Computed values

MACE-MPA-0 (machine-learned potential) predicts that Nb substituting for Pt (site 1 of 2) in TiSn2Pt2Se10 [P3m1] (1 in 6) (remark: doubtful: it includes the strain energy of another functional's geometry) has a ΔE_sub of -0.74 eV. DFT (PBEsol) gives the TiNbCN(110) surface [#109] (film 6.1 angstroms in thickness) a specific surface energy of 3.23 J/m^2. PET-OMat-S (machine-learned potential) predicts that Sr3Zn2Sn2 [Immm] has a modulus of rigidity (Hill average) of 18.62 GPa, a Young's modulus E in the Hill approximation of 46.95 GPa, a ν_VRH of 0.261, a longitudinal wave velocity of the polycrystalline aggregate of 3.483 km s⁻¹, a transverse acoustic velocity v_T in polycrystalline form of 1.982 km s⁻¹ and a Debye temperature (elastic) of 207.5 K. hybrid DFT (HSE06) predicts that cobalt incorporated on the nickel sublattice (CoNi) in Ca4NiO6 [#167] (1-in-4 replacement) (remark: doubtful) has a calculated width of the largest electronic gap close to E_F of 2.722 eV. BEEF-vdW predicts that La5Rh2Bi [#69] has a calculated ε(lowest unoccupied) − ε(highest occupied) of 0.000 eV. r2SCAN+rVV10 predicts that the La2Sc4Ge3O2(101) surface [#139] (film 12.6 angstroms in thickness) has a mean density of states in a window of roughly ±0.2 eV centred on E_F of 0.627 states/eV per atom. hybrid DFT (HSE06) gives Mg4TeS3O16 [#215] an E_onset (α = 10 μm⁻¹) of 6.825 eV, a reflectivity R(λ = 589 nm) of 2.439 %, an index of refraction at 589 nm of 1.370, an optical extinction coefficient at a wavelength of 589 nm of 0.000, an index of refraction at 193 nm of 1.509 and an optical extinction coefficient at a wavelength of 193 nm of 0.001. HISS predicts that a neutral nickel vacancy (VNi) (site 2 of 3) in SrLa2Ni9 [#166] (supercell of 36 atoms) (remark: doubtful) has a cell spin magnetic moment of 8.211 Bohr magnetons. LC-ωPBE gives a neutral tantalum vacancy (Vac(Ta)) in VTaO4 [#109] (supercell of 36 atoms) (remark: doubtful) a calculated width of the largest electronic gap close to E_F of 7.585 eV. r2SCAN+D3(BJ) gives ScAsS3 [#11] an As–neighbour distance averaged over the 3 closest atoms of 2.366 Å. DFT (PBEsol) predicts that La3SiC2O9F3 [Amm2] (remark: doubtful: the cell and its end members may not have kept one structure) has a LaCO3F–LaSiO3F mixing energy (P-62m endmembers as reference) of 13.15 meV atom⁻¹. DFT (r2SCAN) predicts that HfSn3O8 [#3] has a unit-cell parameter a of 4.799 Å, a unit-cell parameter b of 5.730 Å and a cell parameter along the c axis of 5.227 Å.